Br3ClSr4Te2 [Cm, monoclinic] by HSE06+D3(BJ) (remark: doubtful) → average electron effective mass 0.46 m_e
Al2S2Te [I4_1md, tetragonal] by WC → average electron effective mass 0.37 m_e
LiNa2SSe3Ta [Cm, monoclinic] by SG4 → average electron effective mass 1.76 m_e
GeN4SiZn2 [I-4, tetragonal] by r2SCAN+D3(BJ)-ATM → average electron effective mass 0.26 m_e
MgPb3Se6Sn2 [P3m1, trigonal] by rSCAN (remark: doubtful: the gap is so narrow that the bands may be inverted) → average electron effective mass 0.23 m_e
GaGeNaO4 [I-4, tetragonal] by PBEsol → average electron effective mass 0.41 m_e
BaScGaTe4 [P-42m] by PBEsol → average electron effective mass 0.50 m_e
Br6IrLiRb2 [P-3m1, trigonal] by PBEsol → average electron effective mass 0.92 m_e
GaGeSbSe [P3m1, trigonal] by HSE06+D3(BJ) → average electron effective mass 0.11 m_e
Cl6GeNa2Sr [R3, rhombohedral] by r²SCAN (remark: doubtful) → average electron effective mass 1.89 m_e
ScTaO4 [P21/c] by WC → average electron effective mass 0.64 m_e
BCuHg2S4 [I-4, tetragonal] by HSE12s → average electron effective mass 0.17 m_e
AlB2Ga2P5 [Cm, monoclinic] by PBEsol → average electron effective mass 0.35 m_e
Br4LiRu [I-4, tetragonal] by r²SCAN → average electron effective mass 3.21 m_e
AgCuS4Sc2 [I-42m, tetragonal] by r²SCAN → average electron effective mass 1.51 m_e
ClSbSr2 [R-3m, rhombohedral] by BEEF-vdW → average electron effective mass 0.28 m_e